Simulation summary

Compound	System	Method	Remark	Result
near-interface H_i at the InP(001)/pseudomorphic In0.5Ga0.5As interface	in InP, 1.1 Å from interface 1, +1 charge state attached to 1 P, -1 charge state attached to 2 In	HSE06	one site in one model; one charge is only metastable; its depth differs with its charge; this method missed its lab check	vertical level above valence band of In0.5Ga0.5As (charge 0 to +1) 0.38 eV; relaxation energy after the vertical transition (charge 0 to +1) 0.72 eV; mass-weighted displacement ΔQ between the charge states (+1/0) 8.7 amu^½ Å
Ga substituting for As near the interface of Al2O3 with the cation-terminated In0.5Ga0.5As(001) surface	in In0.5Ga0.5As, 7.9 Å from Al2O3/In0.5Ga0.5As interface 2, lower cation-terminated In0.5Ga0.5As(001) face, site coordinated by 2 Ga and 2 In	HSE06	one site in one model; this method missed its lab check	vertical level above valence band of In0.5Ga0.5As (charge 0 to -1) 0.70 eV; relaxation energy after the vertical transition (charge 0 to -1) 0.28 eV; vertical level above valence band of In0.5Ga0.5As (charge -1 to 0) 0.19 eV; relaxation energy after the vertical transition (charge -1 to 0) 0.23 eV; mass-weighted displacement ΔQ between the charge states (0/-1) 4.5 amu^½ Å
V_As near the In0.5Al0.5As/In0.5Ga0.5As(001) interface, with the In0.5Al0.5As pseudomorphic	depth in In0.5Ga0.5As = 3.7 Å relative to interface 1, first-shell neighbours 2×Ga, 2×In	HSE06	one site in one model; one charge is only metastable; not converged with the cell's size; this method missed its lab check; includes rebonding	vertical level above valence band of In0.5Ga0.5As (charge 0 to -1) 1.10 eV; relaxation energy after the vertical transition (charge 0 to -1) 0.40 eV; vertical level above valence band of In0.5Ga0.5As (charge -1 to 0) 0.40 eV; relaxation energy after the vertical transition (charge -1 to 0) 0.30 eV; mass-weighted displacement ΔQ between the charge states (0/-1) 8.0 amu^½ Å